Computed values

Task: estimate the PBEsol result for Ba₃In₂Se₆ [I4/mmm, tetragonal].
Answer: DOS near EF (about ±0.4 eV) 0.223 states/eV per atom

Task: estimate the PBEsol+SOC result for PtNi₃ [I4/mmm, tetragonal] (spin-restricted).
Answer: DOS near EF (about ±0.4 eV) 2.002 states/eV per atom

Q: What does PBEsol give for Mg₅Zn [Pmma, orthorhombic]?
A: The DOS near EF (about ±0.4 eV) is 0.366 states/eV per atom.

Q: What does PBEsol give for Sn₂GePb₅ [Imm2, orthorhombic]?
A: The DOS near EF (about ±0.4 eV) is 0.248 states/eV per atom.

Q: What does WC give for Ba₅SrLa₂Cd₈ [I4/mmm, tetragonal] (at the lattice parameters of Ba₅SrLa₂In₈)?
A: The DOS near EF (about ±0.4 eV) is 0.838 states/eV per atom.

Task: estimate the r2SCAN result for V₅B₆ [Cmmm, orthorhombic] (biaxially strained by +1.2% in the (001) plane).
Answer: DOS near EF (about ±0.4 eV) 0.364 states/eV per atom, energy difference ΔE with respect to the unstrained lattice 5.149 meV per atom and mean in-plane normal stress in the tension-positive convention 7.843 GPa

Q: What does PBEsol give for In₇N₂P₂Sb₃ [R3m, rhombohedral]?
A: The DOS near EF (about ±0.4 eV) is 0.149 states/eV per atom.

Q: What does r2SCAN give for V₄WCr₃N₄ [Amm2, orthorhombic]?
A: The DOS near EF (about ±0.4 eV) is 0.489 states/eV per atom.